Calculated properties

bare Ir(111), ordered monolayer of the phosphonic acid C18H39O3P (R-PO(OH)2 → RPO3* + H2, R = octadecyl), 5.24 molecules per nm², 1 per cell; rev-vdW-DF2; number of gauche defects in the tails 0 per cell; number of adsorbate–surface bonds averaged over the molecules 3 per molecule; average distance from the adsorbate's O to the surface Ir atoms it is bonded to 2.06 Å
bare wurtzite ZnO(10-10), ordered monolayer of the carboxylic acid C5H10O2 (R-COOH → RCOO* + H*, R = butyl, H* on a surface anion), 4.47 molecules per nm², 3 per cell; rev-vdW-DF2; number of gauche defects in the tails 0 per cell; number of adsorbate–surface bonds averaged over the molecules 1.33 per molecule; average distance from the adsorbate's O to the surface Zn atoms it is bonded to 1.96 Å